AgHg3F7 in C2/m
functional: DFT-r2SCAN
hole mass (at 7° from a): 12 m_e
hole mass (along b): 24 m_e

C14H20N2O2 in P21/c
functional: r2SCAN+rVV10
hole mass (at 3° from a): 26 m_e

AgBi2Se3F in P21/m
functional: DFT-r2SCAN
hole mass (along b): 0.33 m_e
hole mass (at 5° from the normal to the bc plane): 0.85 m_e
hole mass (at 5° from c): 1.5 m_e

C17H14ClFN2O in P-1
functional: r2SCAN+rVV10
hole mass (at 11° from the normal to the ab plane): 5.8 m_e

Cu2GaBS4 in I-4
functional: DFT-r2SCAN
hole mass (in the ab plane): 1.4 m_e
hole mass (along c): 1.1 m_e

SrCa2US6 in R3
functional: r2SCAN+rVV10
hole mass (in the ab plane): 3.9 m_e
hole mass (along c): 8.8 m_e

La4MnOS6 in P63mc
functional: DFT-r2SCAN
hole mass (in the ab plane): 1.8 m_e
hole mass (along c): 1.5 m_e

Cu2HfTeSeS in C2/m
functional: DFT-r2SCAN
hole mass (along b): 0.12 m_e
hole mass (at 4° from c): 0.60 m_e
hole mass (at 4° from the normal to the bc plane): 3.2 m_e

calcium peroxide in Pna21
functional: DFT-r2SCAN
hole mass (along c): 2.6 m_e
hole mass (along b): 7.1 m_e
hole mass (along a): 13 m_e

NiSe3O9 in Cc
functional: r2SCAN+U
hole mass (along b): 5.1 m_e
hole mass (at 6° from the normal to the ab plane): 8.2 m_e
hole mass (at 6° from a): 29 m_e

Ca2LuRuO6 in C2/m
functional: DFT-r2SCAN
hole mass (at 27° from [101]): 3.4 m_e
hole mass (along b): 5.2 m_e
hole mass (at 7° from [10−1]): 5.4 m_e

V(SH)S in P21/m
functional: r2SCAN+rVV10
hole mass (along b): 1.7 m_e
hole mass (at 3° from a): 3.5 m_e
hole mass (at 3° from the normal to the ab plane): 6.4 m_e

AgAuI2Cl2 in C2/c
functional: r2SCAN+rVV10
hole mass (at 13° from c): 1.3 m_e
hole mass (at 13° from the normal to the bc plane): 2.2 m_e
hole mass (along b): 7.8 m_e

Cs2K3OsO6 in C2/m
functional: DFT-r2SCAN
hole mass (along b): 9.1 m_e
hole mass (at 6° from the normal to the bc plane): 13 m_e
hole mass (at 6° from c): 50 m_e

TlAc2PuO8 in P2/m
functional: DFT-r2SCAN
hole mass (at 3° from the normal to the bc plane): 3.9 m_e
hole mass (along b): 6.5 m_e
hole mass (at 3° from c): 9.1 m_e

NaFeBr3 in Ama2
functional: r2SCAN+U+rVV10
hole mass (along c): 14 m_e
hole mass (along a): 19 m_e
hole mass (along b): 48 m_e

HgCdS2 in P-4m2
functional: r2SCAN+rVV10
hole mass (in the ab plane): 0.78 m_e
hole mass (along c): 0.78 m_e

Cu10Te4S13 in Cm
functional: DFT-r2SCAN
hole mass (at 11° from c): 0.63 m_e
hole mass (along b): 1.9 m_e
hole mass (at 11° from the normal to the bc plane): 2.0 m_e

Na3YBi2Se6 in C2/m
functional: r2SCAN+rVV10
hole mass (at 4° from a): 0.30 m_e
hole mass (along b): 0.82 m_e
hole mass (at 4° from the normal to the ab plane): 1.5 m_e

SrNdCuSe2S in Cmcm
functional: DFT-r2SCAN
hole mass (along a): 0.77 m_e
hole mass (along c): 1.3 m_e
hole mass (along b): 1.3 m_e

Er2Co(SO4)2(TeO3)2 in P-1
functional: r2SCAN+U
hole mass (at 7° from a): 6.0 m_e
hole mass (at 16° from [11−1]): 12 m_e

RbLuMnS3 in Cmcm
functional: r2SCAN+rVV10
hole mass (along b): 2.3 m_e
hole mass (along c): 4.6 m_e
hole mass (along a): 8.1 m_e

SrTi2O5 in C2
functional: DFT-r2SCAN
hole mass (along b): 1.8 m_e
hole mass (along c): 13 m_e

CsNaLiH3 in Cmcm
functional: DFT-r2SCAN
hole mass (along c): 0.57 m_e
hole mass (along a): 0.69 m_e
hole mass (along b): 4.8 m_e

wurtzite gallium arsenide
functional: DFT-r2SCAN
hole mass (in the ab plane): 0.47 m_e
hole mass (along c): 0.80 m_e
experiment: GaAs (F-43m): hole mass 0.5 m_e (298 K); GaAs (phase not stated): hole mass 0.082 m_e (4 K)

Ce4O4Br3Cl in Amm2
functional: r2SCAN+rVV10
hole mass (along b): 11 m_e
hole mass (along a): 46 m_e

CoV3O8 in Iba2
functional: r2SCAN+U
hole mass (along c): 4.3 m_e

C11H19ClN2Pd in P-1
functional: r2SCAN+rVV10
hole mass (at 8° from a): 20 m_e

Ag2AlGeS4 in I-4
functional: DFT-r2SCAN
hole mass (in the ab plane): 2.3 m_e
hole mass (along c): 1.6 m_e

Cs3Ca2PbF9 in P-3m1
functional: DFT-r2SCAN
hole mass (in the ab plane): 15 m_e
hole mass (along c): 45 m_e

C18H22MgO14 in P-1
functional: r2SCAN+rVV10
hole mass (at 4° from a): 2.7 m_e
hole mass (at 4° from the normal to the ac plane): 10 m_e

KOsCl6 in R-3
functional: r2SCAN+rVV10
hole mass (in the ab plane): 2.0 m_e
hole mass (along c): 3.7 m_e